Calculations on orthorhombic YSc$_{5}$N$_{6}$ (#47) ((001)-plane biaxial strain: +1.6%, cell clamped out of plane) with PET-MAD-S 1.6 (machine-learned potential) yield a strain energy per atom of 8.513 meV per atom and an avg. in-plane stress (+ = tension) of 6.916 GPa. With DFT-PBEsol, we obtain for monoclinic BaPbN$_{2}$C$_{2}$S$_{2}$Cl$_{2}$ (#6) a volume of 21 A^3/atom. Calculations on orthorhombic HgBe$_{3}$S$_{2}$Se$_{2}$ (#25) (+2% equibiaxial strain in (010)) with HSE06@PBE yield a calculated min. direct gap of 2.413 eV. With DFT-PBE, we obtain for rhombohedral Sc$_{4}$InAl$_{2}$N$_{7}$ (#160) an E$_{form}$ of -1.3 eV/atom.